Calculated properties

Ga2 Se1 Te1 [P63mc] by r²SCAN+D3(BJ) → directional harmonic mean hole mass ⟨1/m_h*⟩⁻¹ 0.279 m_e
Sn2 Ti1 Zr1 [Pmn21] by DFT-PBEsol → ΔE_f -0.40 eV per atom
Ca1 Ga2 Pb2 Zr1 [Amm2] by DFT (LDA) → average DOS within approximately ±0.2 eV of the Fermi level 0.550 states/eV per atom
zinc-blende GaN [F-43m] by DFT-PBE (remark: doubtful: it includes the strain energy of another functional's geometry) → ΔE_f -0.57 eV per atom [experiment: GaN (P63mc): formation enthalpy -37.7 kcal/mol (N2 equilibrium pressure)]
Bi1 S2 Tl1 [R-3m], (11-20)-oriented surface, 8.2 Å film by PBE0@PBE → theoretical E_g^dir 2.760 eV [experiment: bulk Bi1 S2 Tl1 (R-3m): band gap 0.4 eV]
Re [P63/mmc], (0001)-oriented surface, 15.7 Å film by WC → average DOS within approximately ±0.2 eV of the Fermi level 0.637 states/eV per atom
wurtzite BN, (10-10)-oriented surface, 8.8 Å film by DFT-HSE06 → E_vac − E_VBM 7.20 eV
C1 Ge1 [P63/mmc], 2D sheet, 2 layers by rSCAN → theoretical electronic band gap 1.36 eV
Al2 Ga2 In1 Sb5 [R3m], (11-20)-oriented surface, 4.5 Å film by DFT (LDA) (remark: doubtful: it includes the strain energy of another functional's geometry) → surface formation energy 0.51 J m⁻²
vacancy-ordered double perovskite Cs2TeCl6 [Fm-3m], (111) surface, 18.1 Å film by PBEsol+D3 → electron affinity 3.42 eV
Al3 Cu1 Pt1 [P3m1], (11-20)-oriented surface, 6.3 Å film by DFT-PBEsol → avg. NN distance r_NN 2.484 Å, distance between the top and bottom atomic planes of the slab 4.376 Å, minimum distance between any two atoms 2.453 Å
In1 Sn1 [Pm-3m] by DFT (LDA) (remark: doubtful) → average DOS within approximately ±0.4 eV of the Fermi level 0.416 states/eV per atom